First-principles data

AlO(NO3) [P21], (30-1) surface by r2SCAN meta-GGA -> surface energy 0.46 J/m2
Cu5Te2F [P1] by r²SCAN+rVV10 -> volume 17.2 Å³/atom